Q: What does GGA-PBEsol give for ReNb in Pm-3m?
A: The electrical resistivity at 300 K is 4.0 μΩ·cm.